DFT results

K15Sc7Ir8O30 (C2/m), (201) surface; r²SCAN (remark: may be polar); γ_surf 1.07 J/m2
Sr6CaZrB6O18 (R-3, rhombohedral), (3-2-12) surface plane; band alignment in G0W0 (on r2SCAN's bands) (remark: about 1.9 eV less on a face of like energy); G₀W₀ ionization energy (IE) of the lowest-energy facet 8.04 eV; G0W0 electron affinity of the most stable surface 0.62 eV